Calculated properties

1. NbIrCo2 (space group #123), neutral Nb-site vacancy, 32-atom cell, from the pure elements: HSE06 (remark: doubtful: it includes the strain energy of another functional's geometry) E_f 5.1 eV
2. BaPb4Te4S (space group #71): r2SCAN ΔHf -0.8 eV per atom
3. KScTi2O6 (space group #15): PBEsol lowest optical-branch frequency at the BZ center (negative for an imaginary mode) 39.70 cm⁻¹
4. P8Se11S (space group #1): HSE06+D3 E_mix (ref. P2S3 and P2Se3, both P21/c) -0.670 meV/atom